{"formula": "hexagonal TmCuPb", "sg": "P6_3mc", "xc": "DFT-r2SCAN", "remark": "4f levels left out", "computed band gap with spin-orbit coupling [eV]": 0.00}
{"formula": "Sc3Zr4TaN8", "sg": "R-3m", "xc": "DFT-HSE06", "computed band gap with spin-orbit coupling [eV]": 0.00}
{"formula": "YAl7N8", "sg": "Cm", "xc": "DFT-HSE06", "computed band gap with spin-orbit coupling [eV]": 4.53}
{"formula": "monoclinic Ti2Ta3Rh", "sg": "C2/m", "xc": "DFT-r2SCAN", "computed band gap with spin-orbit coupling [eV]": 0.00}
{"formula": "Mn2PdTe4", "sg": "C2/m", "xc": "DFT-r2SCAN", "computed band gap with spin-orbit coupling [eV]": 0.00}
{"formula": "CrFe2Ir", "sg": "I4/mmm", "xc": "DFT-r2SCAN", "computed band gap with spin-orbit coupling [eV]": 0.00}
{"formula": "orthorhombic Ag6ZnSn", "sg": "Amm2", "xc": "DFT-r2SCAN", "computed band gap with spin-orbit coupling [eV]": 0.00}
{"formula": "triclinic Ba10LaBi9O30", "sg": "P-1", "xc": "DFT-HSE06", "computed band gap with spin-orbit coupling [eV]": 1.09}
{"formula": "orthorhombic V2WIr5", "sg": "Pbam", "xc": "DFT-r2SCAN", "computed band gap with spin-orbit coupling [eV]": 0.00}
{"formula": "orthorhombic Ce3Cu4Sn4", "sg": "Immm", "xc": "DFT-r2SCAN", "computed band gap with spin-orbit coupling [eV]": 0.00}
{"formula": "tetragonal YPd4Sn6", "sg": "I-42m", "xc": "DFT-r2SCAN", "computed band gap with spin-orbit coupling [eV]": 0.00}
{"formula": "hexagonal CsMo3Te3", "sg": "P6_3/m", "xc": "DFT-HSE06", "computed band gap with spin-orbit coupling [eV]": 0.00}
{"formula": "orthorhombic Sc2HfCu3", "sg": "Cmmm", "xc": "DFT-r2SCAN", "computed band gap with spin-orbit coupling [eV]": 0.00}
{"formula": "monoclinic La2Ni2Sn", "sg": "C2/c", "xc": "DFT-r2SCAN", "computed band gap with spin-orbit coupling [eV]": 0.00}
{"formula": "tetragonal LiAcMgPt2", "sg": "I-4m2", "xc": "DFT-r2SCAN", "computed band gap with spin-orbit coupling [eV]": 0.00}
{"formula": "CaY2Te3", "sg": "P-3m1", "xc": "DFT-HSE06", "computed band gap with spin-orbit coupling [eV]": 0.00}
{"formula": "monoclinic indium(I) selenide", "sg": "C2/m", "xc": "DFT-HSE06", "computed band gap with spin-orbit coupling [eV]": 0.00}
{"formula": "Ti3Ir2Zn", "sg": "P4/mmm", "xc": "DFT-r2SCAN", "computed band gap with spin-orbit coupling [eV]": 0.00}
{"formula": "orthorhombic Na3Pu2F8", "sg": "Cmmm", "xc": "r2SCAN+U", "computed band gap with spin-orbit coupling [eV]": 0.00}
{"formula": "orthorhombic TiVIr2", "sg": "Amm2", "xc": "DFT-r2SCAN", "computed band gap with spin-orbit coupling [eV]": 0.00}
{"formula": "orthorhombic ScPd5Au6", "sg": "Immm", "xc": "DFT-r2SCAN", "computed band gap with spin-orbit coupling [eV]": 0.00}
{"formula": "tetragonal La4CoSb2", "sg": "I4/mmm", "xc": "r2SCAN+rVV10", "computed band gap with spin-orbit coupling [eV]": 0.00}
{"formula": "La6Au5In", "sg": "Immm", "xc": "DFT-r2SCAN", "computed band gap with spin-orbit coupling [eV]": 0.00}
{"formula": "monoclinic In4Sn5", "sg": "C2/m", "xc": "DFT-r2SCAN", "computed band gap with spin-orbit coupling [eV]": 0.00}